{"compound": "Ni4AgIn", "space_group": "F-43m", "system": "Pd substituting for Ag, 1 in 4", "method": "r²SCAN", "remark": "not the ground state; doubtful", "substitution energy [eV]": -0.7}
{"compound": "ScHfTi2Sb2", "space_group": "I4mm", "system": "(100) surface, 5.9 Å film", "method": "HSE", "calculated energy band gap [eV]": 0.0}
{"compound": "Co2AlSi", "space_group": "P2_1", "method": "N12", "average DOS within approximately ±0.4 eV of the Fermi level [states/eV per atom]": 0.667, "spin polarization ratio near the Fermi energy [%]": -19.54, "largest on-site spin moment [μ_B]": 0.424}
{"compound": "InGa5P3As3", "space_group": "Pmm2", "system": "neutral P-on-Ga antisite (next to 3 As and 1 P), 24-atom cell", "method": "PBEsol+D3(BJ)", "calculated E_gap (HOMO-LUMO) [eV]": 0.000}
{"compound": "W2MoTe6", "space_group": "P-6m2", "system": "Cr(Mo) center, substituted fraction x = 1/4", "method": "r2SCAN+rVV10", "cell parameter a [Å]": 3.534, "unit-cell edge length c [Å]": 22.00, "average distance from the dopant site to its 6 nearest neighbors [Å]": 2.647, "atomic volume change ΔΩ/Ω_0 [%]": -0.430}
{"compound": "CoPdNi5", "space_group": "I4mm", "method": "GGA-PBEsol", "cell parameter a [Å]": 2.518, "unit-cell edge length c [Å]": 24.43}
{"compound": "SrRh2Ga2", "space_group": "I4/mmm", "system": "(100) surface, 6.5 Å film", "method": "GGA-PBEsol", "calculated energy band gap [eV]": 0.0}
{"compound": "AuSn2Sb", "space_group": "R-3m", "method": "HSE", "average DOS within approximately ±0.4 eV of the Fermi level [states/eV per atom]": 0.385}